First-principles data

r²SCAN run on zinc substituting for silicon near the interface of amorphous SiO2 on amorphous InGaZnO4, distance to interface 2 = 5.7 Å, in a-SiO2, O coordination number 4 (remark: one site in one model; a metastable level in HSE06; includes a wider rearrangement of the stack; the same calculation in HSE06 missed its lab check) finished: (-1/-2) charge transition level above the VBM of amorphous InGaZnO4 = 1.29 eV